Calculated properties

adsorbed 5-atom Sb cluster on hydroxylated monoclinic-phase HfO2(-111) carrying 2.3 terminal and 2.3 bridging OH per nm², lowest-energy flat-lying configuration by r²SCAN+rVV10 → shortest Sb-Sb distance within the cluster 2.72 Å, shortest distance to a surface O atom 2.19 Å, net Bader charge on the cluster 0.23 e, net Hirshfeld spin moment on the cluster 0.8 μB, adhesion energy against the free cluster frozen in this shape (positive if bound) 2.03 eV
a 6-atom Sb cluster on bare wurtzite ZnO(10-10), lowest flat-lying form by r²SCAN+rVV10 (remark: the flat form isn't level) → shortest Sb-Sb distance within the cluster 2.79 Å, shortest distance to a surface O atom 2.07 Å, net Bader charge on the cluster 1.31 e, net Hirshfeld spin moment on the cluster 0.0 μB, adhesion energy against the free cluster frozen in this shape (positive if bound) 7.21 eV
Sb_4 cluster on a 1T-HfS2 monolayer, lowest-energy flat-lying configuration by r²SCAN+rVV10 (remark: the flat form isn't level) → shortest Sb-Sb distance within the cluster 2.77 Å, shortest distance to a surface S atom 3.28 Å, net Bader charge on the cluster 0.22 e, net Hirshfeld spin moment on the cluster 0.1 μB, adhesion energy against the free cluster frozen in this shape (positive if bound) 0.62 eV
Sb_5 cluster on a 1T-SnS2 monolayer, lowest-energy flat-lying configuration by r²SCAN+rVV10 → shortest Sb-Sb distance within the cluster 2.67 Å, shortest distance to a surface S atom 3.56 Å, net Bader charge on the cluster 0.25 e, net Hirshfeld spin moment on the cluster 0.9 μB, adhesion energy against the free cluster frozen in this shape (positive if bound) 0.81 eV